DFT results

HISS gives cobalt in an interstitial position (Co_i) in corundum (aluminum(III) oxide) (M_tot = 0 μ_B at q = -1, M_tot = 1 μ_B at q = -2) (remark: a lower electronic state was found; one vibration describes it poorly; such values missed their lab check) a Huang–Rhys factor S for relaxation in charge state -1 from the geometry of charge state -2 of 81, an effective vibrational energy ħΩ of the charge -1 state along the -1/-2 configuration coordinate of 37 meV and an effective vibrational energy ħΩ of the charge -2 state along the -1/-2 configuration coordinate of 42 meV.